Computed values

crystal; space group; system; method; calculated band gap [eV]; experiment
zinc-blende ZnS; F-43m; -3% biaxial strain in the (111) plane; HSEsol; 3.2; unstrained ZnS (zinc blende, F-43m): band gap 3.7 eV
Au2AgTeSe3Br; Cm; -; r2SCAN+D3(BJ); 1.0; -
AlIn4As3Sb2; Cm; -; r²SCAN; 0.2; -
NiVC; P-62m; -; r²SCAN; 0.0; -
HgCN2; P21/c; -2.4% uniaxial strain along [001]; DD-RSH-CAM; 4.0; -
Ga3Sc5N8; R-3m; cell parameters taken from Sc5Al3N8; BEEF-vdW; 0.9; -
HfPt3; Pm-3m; on the lattice of TiPt3; HSE06; 0.0; -
In5PAs2Sb2; C2/m; +4.5% [001]/[010] shear strain; MS-PBEl; 0.0; -